Calculations on Br3Fe [R-3] with HISS (remark: not the ground state) yield a net moment of 1.25 μB per atom.

Calculations on PbSe6Sn4Zn [P2/m] with r2SCAN meta-GGA yield a volume of 26.7 Å³ per atom.

With MACE-MPA-0+D3(BJ) (machine-learned potential), we obtain for Ag3NbSeTe3 [R3m] an elastic constant C44 of 13.56 GPa, a Poisson's ratio (Hill average) of 0.301, a longitudinal speed of sound in a polycrystal of 2.659 km/s, a transverse speed of sound in a polycrystal of 1.420 km/s and an elastic Debye temperature of 151.2 K.

Calculations on Mo2WPt6Cu3 [Cmmm] with rev-vdW-DF2 yield a density of states within about 0.4 eV of the Fermi level of 0.563 states/eV per atom.